First-principles data

* PuPt (Cmcm), (001) surface, 4.2 Å film: DFT (LDA) DOS within ~0.2 eV of E_F 5.179 states/eV per atom, spin polarization near E_F 90.01 %
* CuHfTi (P4/nmm), (100) surface plane, 7.6 Å film: r2SCAN+D3(BJ)-ATM DOS within ~0.2 eV of E_F 0.964 states/eV per atom
* AsMo (P-6m2), (11-20) surface plane, 8.3 Å film: hybrid DFT (HSE06) DOS within ~0.2 eV of E_F 0.654 states/eV per atom
* AgIn8 (I4/mmm): r2SCAN+SOC DOS within ~0.2 eV of E_F 0.421 states/eV per atom
* Pt3Cu4Al (R3m): vdW-DF3-opt1 DOS within ~0.2 eV of E_F 0.506 states/eV per atom
* Pt3Si6Ti (P3m1), (11-20) surface plane, 7.6 Å film: DFT (r2SCAN) DOS within ~0.2 eV of E_F 0.414 states/eV per atom
* ordered NbW0.5Mo0.5 (Fm-3m), (110) surface plane, 9.0 Å film: hybrid DFT (HSE06) DOS within ~0.2 eV of E_F 0.597 states/eV per atom
* V3Rh7, (100) film, about 13 Å thick ({110} on the underlying cubic axes): BEEF-vdW DOS within ~0.2 eV of E_F 0.981 states/eV per atom
* Pt4Ta (I4/m), (100) surface plane, 12.5 Å film: hybrid DFT (HSE06) DOS within ~0.2 eV of E_F 0.463 states/eV per atom
* rock-salt ThC (Fm-3m), (001) surface, 10.6 Å film: hybrid DFT (HSE06) DOS within ~0.2 eV of E_F 0.188 states/eV per atom
* Pd8SbSe2 (C2/m), (100) surface plane, 7.0 Å film: HISS DOS within ~0.2 eV of E_F 0.247 states/eV per atom
* Ag3Al6Zn (P-3m1): vdW-DF2 DOS within ~0.2 eV of E_F 0.309 states/eV per atom
* Au2Ba (I4_1/amd): DFT (PBEsol) DOS within ~0.2 eV of E_F 0.410 states/eV per atom
* Hf6MnZn5 (Immm), (001) surface plane, 13.7 Å film: vdW-DF-cx DOS within ~0.2 eV of E_F 0.757 states/eV per atom
* LaCuCoP2 (I-4m2), (100) surface, 3.9 Å film: HSEsol DOS within ~0.2 eV of E_F 0.237 states/eV per atom
* GeSSc2 (R-3m), (10-10) surface plane, 5.4 Å film: DFT (PBEsol) DOS within ~0.2 eV of E_F 0.854 states/eV per atom
* ordered Zr0.5Ti0.5As (P-3m1), (11-20) surface plane, 7.4 Å film: DFT (PBEsol) DOS within ~0.2 eV of E_F 0.747 states/eV per atom
* TiRu5Si4 (P4/mmm), (110) surface, 6.2 Å film: r2SCAN+SOC DOS within ~0.2 eV of E_F 0.559 states/eV per atom
* P2RuSc6 (P-62m), (10-10) surface plane, 6.2 Å film: MGGAC DOS within ~0.2 eV of E_F 0.947 states/eV per atom
* LaCuIn (P-62m), (10-10) surface, 19.3 Å film: r2SCAN+SOC DOS within ~0.2 eV of E_F 0.694 states/eV per atom
* Ca2InIr2 (P4/mbm), (100) surface plane, 10.3 Å film: DFT (r2SCAN) DOS within ~0.2 eV of E_F 0.459 states/eV per atom
* CHfNZr (P3m1), (11-20) surface plane, 4.8 Å film: r2SCAN+SOC DOS within ~0.2 eV of E_F 0.526 states/eV per atom
* Al4AuPd, slab cut parallel to the (101) plane, about 14 Å thick ({111} on the underlying cubic axes): DFT (PBEsol) (remark: doubtful) DOS within ~0.2 eV of E_F 0.432 states/eV per atom
* BaRh2In (R-3m), (10-10) surface, 4.0 Å film: DFT (LDA) DOS within ~0.2 eV of E_F 0.655 states/eV per atom